InScO3 (C2/m); r2SCAN meta-GGA; mean distance from the Sc site to its 6 nearest neighbours 2.151 Å
ScNbO4 (scandium niobate) (P2_1/c); DFT (PBEsol); mean distance from the Sc site to its 6 nearest neighbours 2.155 Å
BiScTa2Se8 (P2); PBE+D3(BJ); mean distance from the Sc site to its 6 nearest neighbours 2.710 Å
Ge2Sc2S2Te3 (Cm); r2SCAN meta-GGA; mean distance from the Sc site to its 6 nearest neighbours 2.835 Å